Calculated properties

Formula, Space group, Case, Theory, Density of states within about 0.2 eV of the Fermi energy [states/eV per atom]
NbAlMo6, "P4/mmm, #123", +4.5% biaxial strain in the (001) plane, rVV10, 1.086
ordered Ga0.25Al0.75As0.25Sb0.75, "P3m1, #156", -, SCAN, 0.025